DFT results

Task: estimate the LAK on r2SCAN geometries result for a Ga atom (bonded to 4 O; 3.58 Å from the defect) at interstitial H (charge -1; as H on metal; nearest metals Zn at 1.7 Å, In at 1.9 Å, Zn at 2.9 Å, In at 2.9 Å and In at 3.4 Å) in low-density a-InGaZnO4 model with ρ = 5.53 g·cm⁻³ (remark: such values missed their lab check; a learned potential made the glass; usually not the lowest form at this charge).
Answer: ⁷¹Ga C_Q 4.9 MHz